DFT results

C2 N2 S2 Se1 in No. 62, at 0.5 gigapascals | LDA | electron effective mass m* 0.68 m₀
Ge1 Pt4 Si2 Sn1 Zr4 in No. 6, -2.4% axial strain in the [001] direction | r2SCAN (remark: doubtful) | electron effective mass m* 1.16 m₀